Calculated properties

[r2SCAN+SOC] Ta2NbMoB4 (Amm2), neutral interstitial hydrogen atom, 24 atoms per supercell: N(E) within ~0.4 eV of EF = 0.306 states/eV per atom
[DFT-LDA] Y6As2PS3 (P-1): N(E) within ~0.4 eV of EF = 0.324 states/eV per atom